Computed values

| Formula | Symmetry | System | Theory | Computed energy band gap [eV] |
|---|---|---|---|---|
| AuY4AsSe2 | P2/m | -1.6% uniaxial strain parallel to [010] | GGA-PBEsol | 0.00 |